Simulation summary

1. monoclinic IGZO (P2/m), Rh at the Ga position, ordered-cation model, ground-state structure for each q: hybrid DFT (HSE06) (remark: not checked against measurements) algebraically smallest eigenvalue of Pij, the elastic dipole tensor, in the +2 charge state with EF at the valence-band edge (positive if the crystal expands) 4.4 eV, middle principal elastic dipole moment at charge +2, Fermi level at VBM (sign convention: positive expands the crystal) 8.0 eV, largest principal value of the elastic dipole tensor in charge state +2 with the Fermi level at the VBM (positive for lattice expansion) 11.6 eV
2. amorphous SiO2 with 4.1 OH per nm², reaction O-H* + Ru(EtCp)2 → O-Ru(EtCp)* + EtCpH (Ru(EtCp)2 = bis(ethylcyclopentadienyl)ruthenium) at a full inhibitor layer of butyltrihydroxysilane (bound by Si(nBu)(OH)3 + H* → SiC4H11O2* + H2O; 2.8 per nm²), less one molecule per cell,, 1.45 nm² cell: HSE06-D3(BJ)//r²SCAN+rVV10 (remark: not checked against measurements; an unconfirmed saddle; one patch of a glass that a learned potential made; the slab has a lower form) transition-state level, with the zero of energy at the separated reactants 1.27 eV, transition-state energy relative to the adsorbed state 2.38 eV
3. SiO2 on polar 4H-SiC surfaces, C atom (bonded to 1 F at 1.33 Å and 3 Si at 1.99 to 2.03 Å; bonded to the added F; 0.4 Å into the amorphous SiO2 from the interface at the Si face (0001) of 4H-SiC) at a C dangling bond (backed by three Si, a C adatom over a second-layer C) with added F (charge 0; 1.1 Å into the amorphous SiO2 from the interface at the Si face (0001) of 4H-SiC) in a stack: r²SCAN ΔSCF on HSE06 geometries (remark: atoms' shifts narrowly missed their lab check; one small model of the interface) C 1s core-level shift (CLS) referenced to the same atom in the defect-free cell 2.03 eV
4. free-standing (110) film of 10 cation layers cut from zinc blende (F-43m) AlN, planes indexed in a 4.4 × 4.4 × 4.4 Å lattice, (2×2) surface mesh, loading of 5 H2O/54 Å² on each face: one-shot HSE06 on r²SCAN+rVV10 orbitals and geometries (remark: not checked against measurements; sensitive to the arrangement of H; the k-mesh can miss a band edge) electron affinity measured from the bulk EC to the mean of the two surface vacuum levels 2.73 eV
5. reaction Cu(acac)2* → Cu(CH3C(O)CHC(CH2)O)(acac)* + H* on Al-terminated θ-CuAl2(001), acac: acetylacetonate: r²SCAN+rVV10//rev-vdW-DF2 (remark: the same calculation in rev-vdW-DF2 missed its lab check; it probably has a faster way to split) transition-state level on the energy profile, with the gas-phase reactant as zero -3.36 eV
6. inward diffusion of C at the stepped Ir(211) surface, 1.4 C atoms/nm², from its most stable site on the surface to that up to 2.15 Å deep: r²SCAN+rVV10 + harmonic transition-state theory on rescaled rev-vdW-DF2 geometries and vibrations log10 of the rate coefficient in 1/s at 200 °C -0.6, log10 of the rate coefficient in 1/s at 300 °C 1.8, log10 of the rate coefficient in 1/s at 400 °C 3.4
7. amorphous Si3N4 film surface with NH2 and NH site densities of 4.3 and 4.3 nm⁻², respectively, reaction [C2H2N3]* + Mo(CO)6 → [C2H2N3]Mo(CO)5* + CO at a full inhibitor layer of 1,2,4-triazole (bound by triazole + NH2* → C2H2N3* + NH3; 3.4 per nm²), less one molecule per cell,, 1.16 nm² slab cell, gas phase at 10 Pa: transition-state theory on r²SCAN+rVV10 (remark: not checked against measurements; its edge-sharing tetrahedra may be unusually reactive; one patch of a glass that a learned potential made; the slab has a lower form; with estimated vibrations) Arrhenius activation energy Ea with the adsorbed state as initial state, T = 250 °C 1.31 eV, base-10 logarithm of the Arrhenius A factor for reaction from the adsorbed precursor state in s⁻¹ at 250 °C 12.9, log10(k/s⁻¹) from the adsorbed state at 250 °C 0.3, log10 of the rate constant of the reverse reaction in s⁻¹ at 250 °C 4.8, Ea for desorption of the gaseous product (Arrhenius, 250 °C) 0.18 eV, base-10 logarithm of the Arrhenius A factor for release of the gaseous product from the surface, in s⁻¹, at 250 °C 14.4
8. gaseous PtF, name: platinum monofluoride: binary-encounter-Bethe (BEB) theory on Hartree-Fock orbitals with an ωB97M-V threshold (remark: not checked against measurements; its ionization threshold is unsure; Hartree-Fock's electronic state may differ from DFT's) Maxwell-averaged electron ionisation rate coefficient ⟨σv⟩ at Te = 2 eV 1.6e-16 m³/s, Maxwell-averaged electron ionisation rate coefficient ⟨σv⟩ at Te = 3 eV 1.4e-15 m³/s, Maxwell-averaged electron ionisation rate coefficient ⟨σv⟩ at Te = 5 eV 9.5e-15 m³/s, Maxwell-averaged electron ionisation rate coefficient ⟨σv⟩ at Te = 10 eV 4.9e-14 m³/s
9. Al(N(CH3)2)(CH3)2 adsorbed on Al-terminated γ-TiAl(110): optB88-vdW//rev-vdW-DF2 (remark: the same calculation in rev-vdW-DF2 missed its lab check on binding energies; some starts fell apart, so it may be short-lived) ΔG_ads (harmonic approximation, 200 °C, 10 Pa) -0.21 eV, ΔG_ads (harmonic approximation, 300 °C, 10 Pa) 0.10 eV, ΔG_ads (harmonic approximation, 400 °C, 10 Pa) 0.40 eV
10. gas-phase reaction InCpMe2 → InCpMe + Me: a collision-limit estimate on PBE0-D3(BJ) (remark: not checked against measurements) log10 of an upper bound on the high-pressure rate constant in s⁻¹ at 200 °C -7.7, log10 of an upper bound on the high-pressure rate constant in s⁻¹ at 300 °C -3.0, log10 of an upper bound on the high-pressure rate constant in s⁻¹ at 400 °C 0.2
11. tetragonal (P42/nmc) phase of HfO2 doped with Ba on 3.12% of cation sites, with 1.56% of the O sites vacant for charge compensation, in-plane cell vectors of the polar phase's (001) plane scaled by 0% biaxial strain, own orientation of lowest energy, one special quasi-random Hf31BaO63 cell: r²SCAN+rVV10 (remark: the tetragonal cell is distorted, and is tetragonal only on average) mean Bader net atomic charge on barium 1.54 e, mean Bader net atomic charge on hafnium 2.73 e, mean Bader net atomic charge on oxygen -1.37 e
12. a-In–Ga–Zn–O with cation ratio In:Ga:Zn = 2:1:1, Zn atom (bonded to 5 O; 2.65 Å from the defect) at an O vacancy holding one H (charge -1; as H on metal; the missing O was bonded to 2 In and 1 Ga; nearest metals In at 1.9 Å, Ga at 2.1 Å, In at 2.3 Å, Zn at 2.7 Å and Zn at 3.2 Å): HSE06 on r²SCAN geometries (remark: such values missed their lab check; a learned potential made the glass; it may ionize in a larger cell; metals trap two of the electrons, and in HSE06 such forms are almost never as stable as charge +1) ⁶⁷Zn quadrupole coupling constant (C_Q) -4.2 MHz
13. layered hexagonal (held flat) AlN with Mg on 33.3% of the cation sites and Ta on 16.7% of the cation sites, stress-free, one quasi-random Al24Mg16Ta8N48 cell: DFT (r2SCAN) (remark: not checked against measurements) a 3.454 angstrom, c 4.243 angstrom
14. H_i in a-In-Zn-O (In:Zn = 1:2), 156-atom cell, configuration 4: HISS + transition-state theory with r²SCAN prefactors (remark: a learned potential made the glass; the activation energy is too high, to judge by measurements) activation energy of diffusion for the defect in the +1 charge state, 100–400 °C 1.23 eV, log10 of the diffusion pre-exponential factor D0 in cm²/s, charge state +1, 100 to 400 °C -0.9
15. breaking of the Ge-H bond by aqueous HF2⁻ in germanium modeled as the cluster Ge(GeH3)2F-H, 3 extra explicit H2O, [etchant] = 1 M, associative pathway: ωB97M-V/SMD//B3LYP-D4 (remark: this method missed its lab check; ωB97M-V's barriers for Ge and SiGe are far above those from measured etch rates) Δ‡G at 25 °C (greatest increase from the reactants or any preceding local minimum) 118.2 kJ/mol, log10 of the Eyring rate constant per bond (s⁻¹) at 25 °C and 1 M etchant -7.9, decimal logarithm of the second-order Eyring rate coefficient per bond in dm³ mol⁻¹ s⁻¹ at 25 °C and infinite dilution -7.9
16. the reaction Ru(dmpd)* → Ru* + dmpd* on Ru(10-11), dmpd: 2,4-dimethylpentadienyl: rev-vdW-DF2 (remark: this method missed its lab check; no saddle, as the path falls straight to the products) forward barrier on the proposed reaction coordinate, measured from the adsorbed reactant 0.41 eV
17. a-HfO2 (6.7 OH/nm²), reaction O-[C4H12NSi]* + Hf(MeCp)2Me2 → O-Hf(MeCp)2Me* + [C4H12NSi]Me (Hf(MeCp)2Me2 = dimethylbis(methylcyclopentadienyl)hafnium) at a full inhibitor layer of bis(dimethylamino)dimethylsilane (bound by SiMe2(NMe2)2 + H* → SiC4H12N* + C2H7N; 1.7 per nm²), less one molecule per cell,, 1.19 nm² slab cell, gas phase at 10 Pa: transition-state theory on ωB97M-V//r²SCAN+rVV10 (remark: not checked against measurements; an unconfirmed saddle; one patch of a glass that a learned potential made; other bonds change too; with estimated vibrations) log10(net TOF / s⁻¹) at 150 °C, without competing reactions -23.2, log10(net TOF / s⁻¹) at 250 °C, without competing reactions -18.0, log10(net TOF / s⁻¹) at 350 °C, without competing reactions -15.6
18. the gas-phase dissociative ionization e⁻ + Si(OH)4 → Si(OH)3 + OH⁺ + 2 e⁻: PBE0-D3(BJ)//ωB97X-D3(BJ) (remark: not checked against measurements) thermochemical reaction threshold ΔE(0 K) 18.58 eV
19. OH-terminated a-WO3 (4.1 OH/nm²) as a model for tungsten native oxide, reaction O-H* + MoF6 → O-MoF5* + HF, 1.46 nm² slab cell, gas phase at 10 Pa: transition-state theory on HSE06-D3(BJ)//r²SCAN+rVV10 (remark: r2SCAN+rVV10 missed its lab check on sticking probabilities; an upper limit; one patch of a glass that a learned potential made; with estimated vibrations) log10(net TOF / s⁻¹) at 150 °C, without competing reactions -5.8, log10(net TOF / s⁻¹) at 250 °C, without competing reactions -4.8, log10(net TOF / s⁻¹) at 350 °C, without competing reactions -4.1, log10(net TOF / s⁻¹) at 450 °C, without competing reactions -3.6
20. the product complex of the gas-phase silylation Nb(CH3O)5 + Si2H6 → Nb(CH3O)4(SiH3) + SiH3OCH3, singlet: PBE0-D3(BJ)//ωB97X-D3(BJ) (remark: not checked against measurements) H − H(separated reactants) at 298 K -6.4 kJ/mol
21. reaction of adsorbed MoO2Cl2 with adsorbed BH2 to form adsorbed MoO2Cl and BH2Cl on Mo(110): r²SCAN+rVV10//rev-vdW-DF2 (remark: the same calculation in rev-vdW-DF2 missed its lab check; no saddle was found on the path) ΔE_max of the proposed path vs. separately adsorbed reactants 1.20 eV
22. clean Si0.75Ge0.25(001)-(2×1) strained to Si (−1.0%), reaction SiH2Cl2(g) → SiHCl2* + H* (dissociative adsorption; SiHCl2 goes to the Ge atom and H to the Si atom) at the two atoms of one dimer (bare Si and bare Ge), periodic surface cell, 2.36 nm²: RPBE//r²SCAN+rVV10 (remark: r2SCAN+rVV10 missed its lab check on barriers; one random arrangement of the alloy) forward reaction barrier from the adsorbed state 0.49 eV, ΔE‡ measured from the infinitely separated reactants 0.67 eV, activation energy of the reverse reaction 1.79 eV, max(Ej − Ei) over all states i and later states j of the reaction path 0.67 eV
23. the gas-phase dissociative ionization e⁻ + GaMe2(OSiH3) → GaMe(OSiH3)⁺ + CH3 + 2 e⁻: ωB97M-V//ωB97X-D3(BJ) (remark: not checked against measurements) thermochemical reaction threshold ΔE(0 K) 9.81 eV
24. bare bixbyite In2O3(111), reaction In(OiPr)2* + iPrOH(g) → In(OiPr)3* + H* (on O) at a top In atom (originally bonded to 5 O), 1.78 nm² cell: rev-vdW-DF2//r²SCAN+rVV10 (remark: not checked against measurements; a state may be metastable) energy of reaction for ligand uptake -0.30 eV
25. gaseous GeCpCl3, name: trichloro(cyclopentadienyl)germane: binary-encounter-Bethe (BEB) theory on Hartree-Fock orbitals with an ωB97M-V threshold (remark: not checked against measurements) total EI cross section (70 eV) 21.9 Å², total EI cross section (100 eV) 21.2 Å², total EI cross section (200 eV) 16.6 Å², total EI cross section (500 eV) 9.59 Å², total EI cross section (1000 eV) 5.78 Å²
26. gas-phase reaction ScCl2(OMe) → ScCl2 + OMe: CCSD(T)//PBE0-D3(BJ) (remark: not checked against measurements) bond dissociation energy at 298 K (as an enthalpy) 502.9 kJ/mol
27. 4H-SiC (P63mc), Cl on C's site next to a vacancy of C, 4H polytype, charge +2, spin 1/2, on the quasi-cubic site of C and the quasi-cubic site of C, about C1 symmetry, nucleus: Si with 2 C at 2.01 to 2.04 Å and 3 Si at 2.30 to 2.65 Å, 2.65 Å from the atom with the most spin: hybrid DFT (HSE06) (remark: the isotropic part lacks core polarization) ²⁹Si HFC Axx (principal value of smallest magnitude) 63.9 MHz, intermediate-magnitude principal value of the ²⁹Si hyperfine tensor 85.2 MHz, largest-magnitude principal value of the ²⁹Si hyperfine tensor 95.7 MHz
28. polar orthorhombic (Pca21) ZrO2 with Y on 12.5% of the cation sites and Ta on 12.5% of the cation sites, stress-free, one quasi-random Zr24Y4Ta4O64 cell, single domain, axis 1 the long one and 3 along the polarization as counted from fluorite: DFT (PBEsol) (remark: not checked against measurements) elastic stiffness C11 334 GPa, elastic stiffness C22 362 GPa, elastic stiffness C33 345 GPa, elastic stiffness C23 122 GPa, elastic stiffness C13 103 GPa, elastic stiffness C12 135 GPa
29. rutile TiO2 supercell (8 formula units) with 1 Al and 1 Sb substituting for Ti atoms, lowest-energy configuration found, zero stress, space group Imm2, ideal rutile axes a ≤ b: PBEsol on r²SCAN+rVV10 geometries (remark: not checked against measurements) average a-axis dynamical effective charge of titanium 5.76 e, mean titanium dynamical effective charge along the b axis 5.76 e, mean Z*cc(Ti) 7.10 e, average a-axis dynamical effective charge of antimony 5.88 e, mean antimony dynamical effective charge along the b axis 5.88 e, mean Z*cc(Sb) 5.16 e
30. second transition state in the aqueous cleavage of the Si-N bond of Si(NH2)F2-NH2 (a cluster model of silicon nitride) by F⁻, 3 further explicit waters, etchant at 1 mol/L, associative path; at this point: 2 H transfers: B3LYP-D4/C-PCM Si–N distance to the leaving group 1.742 angstrom, magnitude of the imaginary frequency ν‡ 716 1/cm
31. HF2⁻-induced splitting of the Si–N bond of the water-solvated silicon nitride cluster Si(NH2)F2-NH2, 3 extra explicit H2O, [etchant] = 1 M, associative pathway: ωB97M-V/SMD//B3LYP-D4 (remark: this method missed its lab check; the change with temperature is unreliable; ωB97M-V's Si-N barriers are far below those from measured etch rates) Δ‡G at 80 °C (greatest increase from the reactants or any preceding local minimum) 49.3 kJ/mol, log10 of the Eyring rate constant per bond (s⁻¹) at 80 °C and 1 M etchant 5.6
32. Ir_6 cluster on 1L-WS2, prior to any reaction with the substrate: DFT (PBEsol) (remark: the same calculation in r2SCAN+rVV10 missed its lab check) energy of the heaped or upright form less the flat-lying form -0.85 eV